LuTlPo2 [R-3m] by mBEEF -> calculated lowest direct band-gap energy E_dir 0.906 eV
monoclinic K2HSBr(010) slab [P21/m, monoclinic], 12.0 Å film by HSE06 -> calculated lowest direct band-gap energy E_dir 4.066 eV